DFT results

V_Sc⁰ in CuScY (No. 107) (27-atom cell, from the pure elements) was studied in PET-OMat-S (machine-learned potential), where its E_f equals 1.3 eV.
Within PBEsol+SOC, the (110) surface of TiMnIrZn (F-43m) (4.2 Å film) (remark: doubtful: it includes the strain energy of another functional's geometry) is found to have a γ_surf of 2.0 J/m2.
Sb2Se4SnTe (No. 1) was studied in r2SCAN+D3(BJ), where its electron effective mass equals 0.82 m_0.
Within HSE06, Pb_Al in AlAu4MgZn2 (No. 166) (1 in 4) (remark: doubtful: it includes the strain energy of another functional's geometry) is found to have a substitution energy of 1.6 eV.
Co4RhTa (No. 216) was studied in r2SCAN+rVV10, where its density of states within about 0.4 eV of the Fermi energy equals 1.024 states/eV per atom, its spin polarization around the Fermi energy equals -59.65 % and its highest spin moment of any atom equals 1.858 Bohr magnetons.
Mo5Ta6W (001) (No. 71) (20.3 Å film) was studied in r2SCAN, where its γ_surf equals 2.9 J/m2.
Within SevenNet-0 (machine-learned potential), Mo4Pd5Pt3 (No. 5) is found to have an E_f of -0.3 eV/atom.
CoHfIrSc (No. 216) was studied in PBEsol (remark: doubtful: the run may have ended in a false, metastable or unconverged electronic or spin state), where its net spin moment equals 0.0 Bohr magnetons per atom.
Within HSEsol, Ga3NP2 (100) (No. 119) (5.5 Å film) is found to have a computed band gap of 0.9 eV.
Au2CaSr3Zn6 (No. 6) was studied in r2SCAN (remark: doubtful: the cell and its end members may not have kept one structure), where its energy relative to the composition-weighted average of Ca2AuZn3 and Sr2AuZn3 in their Cm forms equals 14.66 meV atom⁻¹.
Within r2SCAN, V_Ni⁰ in C2Ca2Ni (No. 164) (30-atom cell) is found to have an average outward relaxation of the first-neighbor shell around the defect of 0.033 Å and a largest host-atom relaxation distance of 0.047 Å.
Ag4Br4SSr4Te3 (No. 107) was studied in r2SCAN, where its E_f equals -1.4 eV/atom.